DFT results

DFT-PBEsol run on Mn6CN2(11-20) slab [P-31m, No. 162], t_film = 4.7 Å finished: surface formation energy = 2.60 J/m2
DFT (r2SCAN) run on Nb3Zn [Pm-3n], Hg substituting for Zn, 1 in 8 finished: substitution energy = 0.33 eV
BEEF-vdW run on RuBi2O6 [C2/m, No. 12], Ge incorporated on the Bi sublattice (Ge_Bi) (8-fold site), 1/8 substitution (remark: doubtful: it includes the strain energy of another functional's geometry) finished: substitution energy = -0.15 eV
vdW-DF3-opt2 run on Sc2PdAg(110) slab [P4/mmm, No. 123], t_film = 9.4 Å finished: electronic density of states near the Fermi level (within about 0.2 eV) = 0.934 states/eV per atom